First-principles data

DFT (LDA) predicts that Co₂NiAl₆ in P3̄m1, No. 164 has a cell volume per atom of 14.3 Å³/atom.

DFT (PBE) gives Pb₂SbPO₆ in Fm3̄m, No. 225 (at the lattice parameters of Ba₂SbPO₆) a calculated direct band gap of 2.123 eV.

GLLB-SC predicts that Ga₂AlN₃ in P3m1, No. 156 (shear strain of +6.75% between the [11̄00] and [0001] directions) has an effective mass of electrons of 0.21 m0.

DFT (LDA) gives YScAlN₃ in P3m1, No. 156 (-0.8% biaxial strain parallel to (101̄0)) a calculated direct band gap of 1.329 eV.